DFT results

| crystal | symmetry | system | functional | remark | ²⁷Al quadrupolar coupling constant [MHz] | site spin magnetisation (Voronoi-cell integration) [electrons] |
|---|---|---|---|---|---|---|
| wurtzite AlN | P6₃mc, hexagonal | aluminum monovacancy neighboring silicon substituting for aluminum (VAl–SiAl), charge +1, spin 3/2, about C1 symmetry, nucleus: Al with 4 N at 1.87 to 1.89 Å, 1.88 Å from the atom with the most spin | DD-PBE0 on HSE06 geometries | the ground state is unsure | -3.32 | 0.001 |